Simulation summary

* cubic Y2O3 [Ia-3], Ti on Y's site, charge 0, spin 1/2, on the Y site with 6 O at a mean 2.28 Å, about S6 symmetry: PBEsol on HSE06 geometries integrated spin density summed over all O sites 0.12 electrons, integrated spin density summed over all Ti sites 0.85 electrons, integrated spin density summed over all Y sites 0.03 electrons
* In-Ga-Zn oxide (amorphous, 5:1:3 metal atomic ratio), O atom (bonded to 3 In; 3.54 Å from the defect) at interstitial H (charge -1; as a hydroxyl; nearest metals Zn at 2.6 Å, In at 2.6 Å, Ga at 2.6 Å, Zn at 2.6 Å and Ga at 2.7 Å): r2SCAN (remark: such values missed their lab check; a learned potential made the glass; it may ionize in a larger cell; metals trap two of the electrons, and in HSE06 such forms are almost never as stable as charge +1; includes a lasting rearrangement of the glass) NQCC C_Q for ¹⁷O 4.61 MHz, EFG asymmetry parameter η 0.23
* α-cristobalite SiO2(101) surface with 4.9 single silanol groups per nm², C atom (bonded to 3 H and Al; one of 4 alike) of intact adsorbed [AlMe2Cl]2, adsorption density 0.61 nm⁻²: PBEsol ΔSCF on r²SCAN+rVV10 geometries (remark: not checked against measurements; partly dissociated, with a bond stretched by over 18%) core-level C 1s binding-energy shift (relative to C bonded to 3 H and Al in gaseous [AlMe2Cl]2) -0.69 eV
* clean In2O3(111) (bixbyite, space group Ia-3), Mo atom (bonded to 2 O and 2 Cl, and to O of the surface) of intact adsorbed MoO2Cl2, adsorption density 0.56 nm⁻²: r²SCAN ΔSCF on r²SCAN+rVV10 geometries (remark: not checked against measurements; at best metastable, as a reacted form is lower; less sure, as electrons probably drifted into a level that the hole pulls down; less sure for a transition metal in a compound) Mo 3d5/2 core-level shift relative to Mo bonded to 2 O and 2 Cl in gas-phase MoO2Cl2 -2.00 eV, final-state contribution to the Mo 3d5/2 core-level shift relative to Mo bonded to 2 O and 2 Cl in gas-phase MoO2Cl2 -2.08 eV
* Mg-doped GaAlAs2 (P-4m2, 3.12% of Al sites substituted, 3.4×10²⁰ cm⁻³), ordered alloy supercell, periodic charge-neutral doping, pristine r2SCAN lattice constants, SOC not included: TASK on r²SCAN geometries (remark: not checked against measurements) number of free holes per dopant atom 1
* AlN(0001) with a 3/4 ratio of F to top-layer Al, after replacement of 1.0 N per nm² with 3 F per N, in-plane supercell area: 1.00 nm2: r²SCAN+rVV10 (remark: a rebuilt layer, which a real surface needn't reach; the polar slab has an unscreened field) ΔE_vac vs. the unmodified surface (referenced to the potential deep in the slab) 0.50 eV
* an O vacancy near the interface of orthorhombic Hf0.5Zr0.5O2(100) on amorphous Al2O3, 5.1 Å into the amorphous Al2O3 from interface 1, at a site bonded to 3 Al: r2SCAN (remark: one site in one model; shallow levels aren't counted; a nearby site is lower; a lower state of another sort isn't counted; a lower structure may be missing) thermodynamically stable charge state at E_F = E_VBM of orthorhombic Hf0.5Zr0.5O2 2 e, favoured charge state with the Fermi level at the conduction band edge of orthorhombic Hf0.5Zr0.5O2 0.00 e
* clean Ge(001)-2×1, reaction B2H6(g) → BH3* + BH3* (dissociative adsorption; the two halves go to neighbouring atoms of two dimers in one row) at whichever two nearby dimer atoms give the lowest path (bare Ge and bare Ge), 2.56 nm² cell: rev-vdW-DF2//r²SCAN+rVV10 (remark: not checked against measurements) adsorption energy before reaction (negative if bound) -0.30 eV, energy of reaction, from isolated reactants to product 0.09 eV, reaction energy relative to the separated reactants, product at the best site found -0.14 eV
* the reaction SiBr3CH3* → SiBr3* + CH3* on Si/Ti-terminated C54-TiSi2(131) (axes a < b < c): harmonic transition-state theory on r²SCAN+rVV10//rev-vdW-DF2 (remark: the same calculation in rev-vdW-DF2 missed its lab check on barriers; only an estimate, as no saddle converged; further bonds break past the saddle) base-10 logarithm of the forward reaction rate constant in s⁻¹ at 200 °C 3.2, base-10 logarithm of the forward reaction rate constant in s⁻¹ at 300 °C 4.7, base-10 logarithm of the forward reaction rate constant in s⁻¹ at 400 °C 5.8, log10(k_rev/s⁻¹) at 300 °C, per site at unit coverages -5.0, log10 of the reactive uptake coefficient per gas-surface collision at T = 300 °C -2.0
* MgZnO2 (Pmc21) with Sb on 3.12% of the Zn sites (6.6×10²⁰ cm⁻³), ordered alloy, periodic array of neutral dopants, at the undoped r2SCAN lattice, site symmetry m, no spin-orbit coupling: r2SCAN (remark: not checked against measurements; another form is close in energy, and other methods may prefer it) electron–dopant coupling strength (RMS matrix element × cell volume, Δk = 0.56 Å⁻¹, 0.78 eV from the CB edge) 180 eV Å³
* hafnium disilicide (HfSi2) [Cmcm, #63], isolated [100] nanowire with a diameter of 1.48 nm, made, 39-atom Hf13Si26 repeat unit: r2SCAN fraction of bulk bonds broken in the ideal cut (bond cutoff 3.23 Å) 17 %, fraction of atoms with CN < CN_bulk in the ideal bulk-truncated structure 49 %
* zinc-blende AlAs [F-43m], O on As's site, net spin 1 μB at charge 0 and 0 μB at charge -1: HISS offset ΔQ of the potential energy curve minima for charge states 0 and -1 6.82 amu^½ Å, largest shift in atomic position between the relaxed 0 and -1 charge states 0.75 Å
* (001)-oriented anatase TiO2 after surface hydroxylation (4.7 × 10¹⁴ terminal OH groups/cm²), N atom (bonded to 2 C and Hf, and to Ti of the surface) of intact adsorbed HfCp(NMe2)3, adsorption density 0.78 nm⁻²: PBEsol ΔSCF on r²SCAN+rVV10 geometries (remark: not checked against measurements; the real surface's full reconstruction is left out; at best metastable, as a reacted form is lower) N 1s CLS referenced to N bonded to 2 C and Hf in free CpHf(NMe2)3, average of 3 like atoms 0.82 eV
* monoclinic ZrO2 [P21/c], Hf on Zr's site next to Nb on Zr's site, charge -1, spin 1, about C1 symmetry, nucleus: O with 3 Zr at 2.14 to 2.22 Å and 1 Nb at 2.27 Å, 2.27 Å from the atom with the most spin: DD-PBE0 on HSE06 geometries a_iso(¹⁷O) 1.59 MHz, ¹⁷O anisotropic HFCC A_aniso (A∥ = A_iso + 2A_aniso) 1.02 MHz, nuclear quadrupole coupling constant of ¹⁷O -1.17 MHz, local spin population from Voronoi analysis 0.046 electrons
* CdTe (F-43m) with As on 6.25% of the Te sites (9.0×10²⁰ cm⁻³), periodic array of neutral dopants, at the undoped r2SCAN+rVV10 lattice, no spin-orbit coupling: TASK on r²SCAN geometries (remark: not checked against measurements) Fermi level position below the valence band maximum 0.171 eV, Fermi level position below the conduction band minimum 2.045 eV
* hydroxylated α-phase Al2O3 (1-102) bearing 4.1/nm² terminal OH and 4.1/nm² bridging OH, ordered monolayer of the aminosilane C22H49NSi (O-H* + R-SiMe2(NMe2) → O-SiMe2R* + HNMe2, R = octadecyl), 2.74 molecules per square nanometre, with 2 in the computational cell: rev-vdW-DF2 (remark: this kind of calculation missed its lab check; such tilts were far too large) mean θ_tilt (tail axis to surface normal) 59 degrees
* Ge vacancy near the SiO2/Si0.5Ge0.5(001) interface (Si0.5Ge0.5 strained to Si), 4.9 Å into the Si0.5Ge0.5 from interface 2, site bonded to 2 Ge + 2 Si, E_F at the Si0.5Ge0.5 VBM, vs. Ge: HSE06 (remark: one site in one model; a nearby site is lower; a lower state of another sort isn't counted; the defect moves or rebonds away from this site; not checked against measurements) formation energy for a defect charge of -2 3.93 eV
* zinc-blende ZnS(110) with as many H2S as top-layer Zn, one in three dissociated to SH and H, surface S atom (bonded to 2 H; donating an H bond to S; 1.6 Å above the adsorbate-free surface's top heavy atom) beside reacted aniline (bonded to the surface, from which H2S came loose), adsorption density 0.82 nm⁻²: PBEsol ΔSCF on r²SCAN+rVV10 geometries (remark: its lab check passed, but had no case like this; the surface is metastable, as it has a lower form; other products may be lower) BE(S 2p3/2) relative to E_vac of the surface prior to adsorption (single-line experimental calibration) 168.15 eV, S 2p3/2 core-level shift with respect to the substrate line 1.68 eV
* amorphous Ga-Zn oxide (Ga:Zn = 2:1), Zn atom (bonded to 4 O; 3.82 Å from the defect) at interstitial H (charge -1; as H on metal; nearest metals Ga at 1.5 Å, Ga at 3.3 Å, Zn at 3.3 Å, Ga at 3.3 Å and Ga at 3.4 Å): r2SCAN (remark: such values missed their lab check; a learned potential made the glass; usually not the lowest form at this charge; includes a lasting rearrangement of the glass; the sign means little, as η is near 1) ⁶⁷Zn NMR quadrupolar coupling parameter C_Q 9.3 MHz, EFG asymmetry parameter η 0.91
* InAl3As4 [P-43m, #215], Sn dopant on an As site, alloy with an ordered atomic arrangement: r2SCAN Bader charge of the Sn atom in charge state -1 -1.63 e
* Tl-doped Si3Ge (P-4m2, 2.08% of Si sites substituted, 7.5×10²⁰ cm⁻³), chemically ordered alloy, supercell of neutral dopants, mm2 dopant site with 2 Si and 2 Ge nearest neighbors, lattice constants from undoped r2SCAN, SOC not included: r2SCAN (remark: not checked against measurements; another form is close in energy, and other methods may prefer it; the mass is rough, as the band is strongly mixed) folding-corrected band slope dE/dk at the Fermi surface relative to the undoped band's 0.94
* interstitial oxygen near the interface between amorphous HfO2 and the underlying amorphous InGaZnO4, 5.5 Å from interface 2 in a-HfO2, coordinated by 2 Hf and 1 O in the +2 charge state and by 3 Hf in the -2 charge state: HSE06 (remark: one site in one model) total spin magnetic moment (q = -2) 0.00 μB, distance from the O atom to its nearest bonded neighbor, Hf, in the -2 charge state 1.999 Å, IAO partial charge on O (charge state -2) -0.75 e
* dissociation of adsorbed SiHCl3 into adsorbed SiHCl2 and Cl on Co/Si-terminated CoSi(100) with 20.5 preadsorbed Co atoms per nm², periodic surface cell of 1.17 square nanometres: rev-vdW-DF2 (remark: this method missed its lab check on clean surfaces' barriers; it binds differently on the clean surface; further bonds break past the saddle) ΔE_TS relative to the clean surface (gas-phase reference for both) 0.62 eV
* acid dissociation [Ba(C4H4O6)(H2O)6] ⇌ [Ba(C4H4O6)(OH)(H2O)5]⁻ + H⁺ in water, ligand, in any protonation state: L-tartrate: ωB97M-V/C-PCM//B3LYP-D4 with no outer waters and a literature proton hydration energy (remark: the same calculation in ωB97M-V/SMD missed its lab check) pKa value at 25 °C 15.4
* tetragonal (P42/nmc) Hf0.25Zr0.75O2:Al with Al at a cation-site fraction of 12.5% and compensating V_O at an O-site fraction of 3.12%, fully relaxed, single Zr21Hf7Al4O62 SQS: r²SCAN+rVV10 (remark: not checked against measurements; the tetragonal cell is distorted, and is tetragonal only on average) shortest edge length of the pseudo-cubic unit cell 5.038 Å, pseudocubic lattice parameter b_pc, with a_pc ≤ b_pc ≤ c_pc 5.070 Å, maximum pseudocubic lattice parameter 5.143 Å
* gaseous AlOCl2, name: dichlorooxoaluminium: binary-encounter-Bethe (BEB) theory on G0W0 levels//ωB97X-D3(BJ) (remark: not checked against measurements) rate coefficient for ionization by electron impact (Maxwell–Boltzmann distribution, k_BT_e = 2 eV) 1.1e-16 m³/s, rate coefficient for ionization by electron impact (Maxwell–Boltzmann distribution, k_BT_e = 3 eV) 1.3e-15 m³/s, rate coefficient for ionization by electron impact (Maxwell–Boltzmann distribution, k_BT_e = 5 eV) 1.1e-14 m³/s, rate coefficient for ionization by electron impact (Maxwell–Boltzmann distribution, k_BT_e = 10 eV) 6.5e-14 m³/s
* AlSb (110) surface, otherwise clean, reaction AsH2C(CH3)3(g) + CH3* → AsHC(CH3)3* + CH4(g) (exchange with a surface group; the molecule's H atom bonds to the surface group's C atom, and the rest of the molecule stays on the surface) at a surface Al atom, adjacent Sb-H group, surface supercell of 1.61 nm²: r²SCAN+rVV10 zero-point vibrational energy (ZPVE) correction to the barrier height, measured from the adsorbed state -0.07 eV, ZPE contribution to the saddle-point energy relative to the separated reactants -0.05 eV, zero-point correction to E_ads before reaction 0.02 eV, zero-point vibrational energy (ZPVE) correction to the reaction energy between separated reactants and separated products 0.04 eV
* monoclinic gallium oxide, F dopant on an O site neighboring a Zn dopant on a Ga site, charge +1, spin 1/2, on the Ga site with 4 O at a mean 1.84 Å and the O site with 3 Ga at a mean 1.91 Å, about C1 symmetry, nucleus: Ga with 4 O at 1.82 to 1.88 Å, 3.21 Å from the atom with the most spin: DD-PBE0 on HSE06 geometries ⁶⁹Ga quadrupolar coupling constant C_Q 20.7 MHz, local spin population from Voronoi analysis -0.003 electrons
* bilayer of BiTeI (Te-Bi-I from the bottom) sliding from AbC AcB to AbC BaC stacking, stacking sequence read from the bottom up, capital letters denote anions: LDA (remark: not checked against measurements; the LDA lacks long-range dispersion) interlayer binding energy in AbC BaC stacking 11.37 meV/Å²
* amorphous indium zinc oxide with an atomic In:Zn ratio of 2:1, Zn atom (bonded to 5 O; 3.50 Å from the defect) at an O vacancy with one H 2.8 Å away (charge -1; as H on metal; the missing O was bonded to 3 In; the metals nearest to the vacant site are In at 1.4 Å, Zn at 2.0 Å, Zn at 2.4 Å, In at 2.5 Å and Zn at 3.2 Å): r2SCAN (remark: such values missed their lab check; a learned potential made the glass; the structure isn't a minimum in HSE06; it may ionize in a larger cell; metals trap two of the electrons, and in HSE06 such forms are almost never as stable as charge +1) ⁶⁷Zn NMR quadrupolar coupling parameter C_Q -18.5 MHz, EFG asymmetry parameter η 0.28
* N_O point defect close to the interface of amorphous HfO2 on amorphous In3GaZn2O8, d = 2.6 Å from interface 1 into a-In3GaZn2O8, first shell 3 In / 1 Zn: HISS (remark: one site in one model; a metastable level in HSE06; the glass itself may hold the carrier; includes a wider rearrangement of the stack; the same calculation in HSE06 missed its lab check) +1/0 trap level above the valence band edge of amorphous In3GaZn2O8 2.38 eV
* amorphous In-Ga-Zn oxide (In:Ga:Zn = 1:4:1), O atom (neighbours Zn at 1.93 Å (which has 5 O), Zn at 1.95 Å (4 O), Ga at 2.05 Å (5 O), In at 2.47 Å (4 O); 3.47 Å from the defect) at an O vacancy (charge 0; the missing O was bonded to 1 In, 1 Ga and 1 Zn; nearest metals Ga at 1.5 Å, In at 1.8 Å, Zn at 2.5 Å, Ga at 3.3 Å and Ga at 3.5 Å): r²SCAN ΔSCF (remark: not checked against measurements; a learned potential made the glass) ΔE_B(O 1s) with respect to the pristine-film O average -0.75 eV